Calculated properties

[DFT (r2SCAN)] xenotime YPO₄ (No. 141): density ρ = 4.266 g/cm3, average nearest-neighbor distance ⟨d_NN⟩ = 1.667 Å, lattice constant a = 6.891 Å, lattice parameter c = 6.029 Å, avg. NN distance at the P site (4 neighbors) = 1.538 Å [expt.: density 4.307 g/cm³ (xenotime, 298 K), a = 6.885, c = 5.982 Å]
[rev-vdW-DF2] PtSbSe₃ (No. 12): density ρ = 7.984 g/cm3, average nearest-neighbor distance ⟨d_NN⟩ = 2.645 Å, lattice constant a = 6.523 Å, unit-cell parameter b = 3.764 Å, lattice parameter c = 18.88 Å, lattice parameter β (conventional cell) = 96.49 degrees